Ga₂MgRh₄Zn (space group P4/mmm, #123); optPBE-vdW; density of states within about 0.4 eV of the Fermi energy 0.326 states/eV per atom
MoSnW (space group I4/mmm, #139), niobium-for-molybdenum substitution, 1 in 10; PBEsol; density of states within about 0.4 eV of the Fermi energy 0.428 states/eV per atom
C₂Ge₃Si₇ (space group Cm, #8), sulfur-for-carbon substitution (next to 2 Ge and 2 Si), 1 in 6; GFN1-xTB (tight binding); density of states within about 0.4 eV of the Fermi energy 0.170 states/eV per atom
RuTa₃W₂ (space group P4/mmm, #123), manganese-for-tungsten substitution, 1 in 8; r2SCAN; density of states within about 0.4 eV of the Fermi energy 0.479 states/eV per atom
Nb₂PtTe₆ (space group C2/m, #12), molybdenum-for-niobium substitution, 1 in 10; optB88-vdW; density of states within about 0.4 eV of the Fermi energy 0.293 states/eV per atom
La₅Si₂Te (space group Fmmm, #69); HSE06; density of states within about 0.4 eV of the Fermi energy 0.991 states/eV per atom
ScZr2Zn3 (space group P4/mmm), neutral Zr vacancy, 24-atom cell; vdW-DF-cx; density of states within about 0.4 eV of the Fermi energy 0.847 states/eV per atom
MoPt2Si3 (space group Pmc21); r²SCAN+SOC; density of states within about 0.4 eV of the Fermi energy 0.205 states/eV per atom
MgRhY₂ (space group P4/mmm, #123), copper-for-magnesium substitution, 1 in 8; HSEsol; density of states within about 0.4 eV of the Fermi energy 0.572 states/eV per atom
Ba2LaHfO6 (space group C2/m), neutral Hf interstitial, 30-atom cell; AM05 (remark: doubtful: the average over energy may be far from the value at the Fermi level itself, and can even change the other way); density of states within about 0.4 eV of the Fermi energy 0.091 states/eV per atom
In (indium) (space group I4/mmm, #139), substitutional vanadium, 1 in 32; r²SCAN+D3(BJ)-ATM; density of states within about 0.4 eV of the Fermi energy 0.445 states/eV per atom; spin polarisation in the vicinity of the Fermi level 7.25 %; net μ_spin per cell 3.142 μ_B; maximum site-projected spin moment 3.133 μ_B
anti-CdI2-type Ti2O (space group P-3m1), Pb substituting for Ti, 1 in 18; GFN1-xTB (tight binding); density of states within about 0.4 eV of the Fermi energy 2.703 states/eV per atom
Al₅Fe₁₀Ga (space group C2, #5), neutral iron monovacancy (11-fold site), 32-atom cell; r²SCAN+rVV10 (remark: doubtful: the cells may differ in a second way, such as a distortion that only some of them made, so their differences needn't come from the stated change); density of states within about 0.4 eV of the Fermi energy 0.477 states/eV per atom; spin polarisation in the vicinity of the Fermi level -40.39 %; net μ_spin per cell 46.53 μ_B; maximum site-projected spin moment 2.771 μ_B
AgHf₂NZr (space group P4/mmm, #123), neutral boron interstitial, 30-atom cell; PBEsol; density of states within about 0.4 eV of the Fermi energy 0.502 states/eV per atom
In2SnGeTe4 (space group P2/m); rev-vdW-DF2; density of states within about 0.4 eV of the Fermi energy 0.433 states/eV per atom; shear modulus (VRH average) 15.43 GPa; Young's modulus E in the Hill approximation 41.17 GPa; Hill-averaged Poisson ratio 0.334
A15 Mo3Pt (space group Pm-3n), W substituting for Mo, 1 in 24; rev-vdW-DF2; density of states within about 0.4 eV of the Fermi energy 1.019 states/eV per atom
C₃NbSi₂ (space group Cm, #8); LDA; density of states within about 0.4 eV of the Fermi energy 0.388 states/eV per atom
NbS₆Se₂W₃ (space group P6̄m2, #187), neutral sulfur monovacancy (site 1 of 3), 36-atom cell; HSE06; density of states within about 0.4 eV of the Fermi energy 0.176 states/eV per atom
Ni₆TiZn (space group P4/mmm, #123), iron-for-nickel substitution (site 2 of 2), 1 in 24; r2SCAN; density of states within about 0.4 eV of the Fermi energy 0.595 states/eV per atom; spin polarisation in the vicinity of the Fermi level -51.07 %; net μ_spin per cell 7.591 μ_B; maximum site-projected spin moment 3.037 μ_B
Al₂RhZr₆ (space group P6̄2m, #189), silicon-for-aluminum substitution, 1 in 6; HSE06; density of states within about 0.4 eV of the Fermi energy 0.764 states/eV per atom
O₄Sc₂Y (space group Cmcm, #63), neutral scandium antisite on the yttrium site, 42-atom cell; r2SCAN; density of states within about 0.4 eV of the Fermi energy 0.234 states/eV per atom
BaZn2Al (space group R3m), neutral Al-on-Zn antisite (site 1 of 2), 32-atom cell; WC; density of states within about 0.4 eV of the Fermi energy 0.616 states/eV per atom
Zr2Sn (space group Pnma), neutral Zr vacancy (site 1 of 2), 24-atom cell; HSE06; density of states within about 0.4 eV of the Fermi energy 0.645 states/eV per atom
PdCuSn4 (space group Fmmm), neutral B interstitial, 24-atom cell; HSE06; density of states within about 0.4 eV of the Fermi energy 0.342 states/eV per atom